DFT results

r2SCAN gives CaCd2AsSb in P3m1 a lowest zone-center optical phonon frequency (negative if imaginary) of 55.46 1/cm.